DFT results

| Compound | Space group | System | Method | Remark | Formation enthalpy [eV per atom] | experimental value |
|---|---|---|---|---|---|---|
| Pb2GeTe3 | Immm | - | MS2 | doubtful: it includes the strain energy of another functional's geometry | -0.24 | - |
| Ge7Se6Te | C2/m | - | DFT-LDA | doubtful: it includes the strain energy of another functional's geometry | -0.20 | - |
| HfZrN2 | P3m1 | - | WC | doubtful: it includes the strain energy of another functional's geometry | -1.91 | - |
| Zn3Ni2Ta2 | C2/m | - | r²SCAN | - | -0.12 | - |
| Sn2Ir2Mg | P-3m1 | - | HSE | - | -0.42 | - |
| Fe2Si | P-3m1 | FM | OFR2 | doubtful: it includes the strain energy of another functional's geometry | -0.35 | Fe2Si (phase not stated): formation enthalpy = -77.9 kJ/mol |
| CoCuC4N4Se4 | I-4 | - | DFT-LDA | doubtful: it includes the strain energy of another functional's geometry | 0.39 | - |
| VNi4S4 | I-42m | - | HSE | - | -0.50 | - |